Simulation summary

r2SCAN, of the electrons alone, at long wavelengths run on rhombohedral B36 C1 Ge9 Mg3 (R3m) finished: n_max − n_min = 0.061, refractive index n = 3.021
r2SCAN, of the electrons alone, at long wavelengths run on wollastonite-type CaGeO₃ finished: n_max − n_min = 0.026, refractive index n = 1.721